First-principles data

[r2SCAN+rVV10] Pm-3m ScPt(110) on Fm-3m Na2O(110), fit 4 (remark: this method failed a lab check: work of separation): interface separation energy = 1.74 J/m^2
[r2SCAN+rVV10] P-4m2 HgCdTe2(100) [zincblende (110)] on Fd-3m Ge(110), fit 2: interface separation energy = 1.02 J/m^2, smallest cross-interface atomic separation = 2.47 angstrom, dipole potential step across the interface = -0.111 eV
[r2SCAN+rVV10] Ta (110)/Sm2O2Se (01-11) interface (remark: this method failed a lab check: work of separation): interface separation energy = 1.73 J/m^2
[r2SCAN+rVV10] I4/mcm W5Si3(100) on R-3m MgCN2(01-12) (remark: this method failed a lab check: work of separation): interface separation energy = 0.924 J/m^2
[r2SCAN+rVV10] Bi2O2Te (101)/InS (010) interface: interface separation energy = 0.304 J/m^2, smallest cross-interface atomic separation = 3.09 angstrom, dipole potential step across the interface = -0.917 eV
[r2SCAN+rVV10] SiGe (110)/NaInS2 (10-14) interface, fit 2: interface separation energy = 0.732 J/m^2, smallest cross-interface atomic separation = 2.23 angstrom, dipole potential step across the interface = 1.58 eV
[r2SCAN+rVV10] P63/mmc Mg(0001) on Pm-3m NbO(100): interface separation energy = 2.00 J/m^2, smallest cross-interface atomic separation = 2.47 angstrom, ΔΦ (Mg relative to NbO) = 0.816 eV
[r2SCAN+rVV10] TaC (100)/RbAlF4 (001) interface (remark: this method failed a lab check: work of separation): interface separation energy = 0.192 J/m^2
[r2SCAN+rVV10] 4H SiC (10-10)/ScAlN2 (100) [wurtzite (11-20)] interface: interface separation energy = 2.84 J/m^2, smallest cross-interface atomic separation = 1.55 angstrom, dipole potential step across the interface = 0.397 eV
[r2SCAN+rVV10] Ba2ZnBi2 (110)/RbTmS2 (0001) interface: interface separation energy = 0.664 J/m^2, smallest cross-interface atomic separation = 3.15 angstrom, dipole potential step across the interface = 2.75 eV
[r2SCAN+rVV10] TiSi (210)/ZnAl2S4 (100) interface (remark: this method failed a lab check: work of separation): interface separation energy = 1.08 J/m^2
[r2SCAN+rVV10] P21/m PbTi3O7(100) on R-3m Bi2GeTe4(0001), fit 2: interface separation energy = 0.239 J/m^2, smallest cross-interface atomic separation = 3.27 angstrom, dipole potential step across the interface = -0.0251 eV
[r2SCAN+rVV10] CaSO4 (001)/ZrSiO4 (100) interface: interface separation energy = 0.635 J/m^2, smallest cross-interface atomic separation = 2.31 angstrom, dipole potential step across the interface = 0.113 eV
[r2SCAN+rVV10] Fm-3m LuN(100) on P3221 SiO2(01-11): interface separation energy = 1.69 J/m^2, smallest cross-interface atomic separation = 1.71 angstrom, dipole potential step across the interface = -1.47 eV
[r2SCAN+rVV10] Cu3Au (111) coating on CaWO4 (001) (remark: this method failed a lab check: a work of adhesion's change between two substrates): work of interfacial separation per unit area = 0.480 J/m^2, work of adhesion (limited to the metal's work of cohesion) = 0.476 J/m^2, Young–Dupré contact angle = 135 degrees
[r2SCAN+rVV10] AlP (110)/CuInS2 (110) interface: interface separation energy = 1.84 J/m^2, smallest cross-interface atomic separation = 2.25 angstrom, dipole potential step across the interface = 0.0889 eV
[r2SCAN+rVV10] NbSb2 (10-1)/NbRh3 (111) interface: interface separation energy = 2.60 J/m^2, smallest cross-interface atomic separation = 2.55 angstrom, ΔΦ (NbSb2 relative to NbRh3) = -0.223 eV
[r2SCAN+rVV10] Fm-3m Au(110) on Pbcm PbO(100), fit 2 (remark: this method failed a lab check: work of separation): interface separation energy = 0.791 J/m^2
[r2SCAN+rVV10] Ba3P4 (010)/SnO2 (100) interface: interface separation energy = 1.11 J/m^2, smallest cross-interface atomic separation = 2.48 angstrom, dipole potential step across the interface = -2.63 eV
[r2SCAN+rVV10] Ag (111)/LaRh2 (111) interface: interface separation energy = 2.06 J/m^2, smallest cross-interface atomic separation = 2.65 angstrom, ΔΦ (Ag relative to LaRh2) = 1.33 eV
[r2SCAN+rVV10] HoMg (100)/AlGaN2 (010) [wurtzite (10-10)] interface, fit 4 (remark: this method failed a lab check: work of separation): interface separation energy = 2.77 J/m^2
[r2SCAN+rVV10] PrOCl (001)/Ge (100) interface: interface separation energy = 0.379 J/m^2, smallest cross-interface atomic separation = 3.50 angstrom, dipole potential step across the interface = 0.924 eV
[r2SCAN+rVV10] MgAl2O4 (110)/GaP (110) interface: interface separation energy = 1.14 J/m^2, smallest cross-interface atomic separation = 1.94 angstrom, dipole potential step across the interface = -1.00 eV
[r2SCAN+rVV10] Pm-3m SrTiO3(100) on I4/mmm Sr3Ti2O7(001): interface separation energy = 2.91 J/m^2, smallest cross-interface atomic separation = 1.95 angstrom, dipole potential step across the interface = 2.59 eV